Calculated properties

[r²SCAN with HSE06 band edges] C₄₉-TiSi₂ deposited on BeTe(110) (remark: this method failed a lab check: a barrier's change between two contacts on one III–V crystal; this method failed a lab check: a barrier's change between two nitrides or other such compounds on Si or Ge): Schottky barrier Φn = 1.64 eV, Schottky barrier Φp = 0.765 eV
[r²SCAN+rVV10] Ni(001) deposited on SnO₂(110) (remark: this method failed a lab check: a work of adhesion's change between two substrates): interface separation energy = 2.04 J m⁻², work of adhesion Wad (at most 2γ_metal) = 2.04 J m⁻², Young contact angle θY = 108 deg
[a dielectric-dependent hybrid+SOC] NaSbO₃/AgTaO₃ interface, coherently strained to (001)-oriented LSAT: valence-band offset (NaSbO₃ minus AgTaO₃) = -1.64 eV, calculated band gap of NaSbO₃ = 3.63 eV, calculated band gap of AgTaO₃ = 3.07 eV
[r²SCAN+rVV10] Ca₃PN(110) grown on AlF₃(101̄4): work of separation per unit area = 1.06 J m⁻², minimum interfacial distance = 2.26 Å, interfacial dipole = -3.52 eV